Calculated properties

- Ta6Cu3Ag (Amm2): PET-OMAD-S (machine-learned potential) cell volume per atom 16 Å^3/atom
- NaAg3ZrS4 (P-43m): HSE06 cell volume per atom 26 Å^3/atom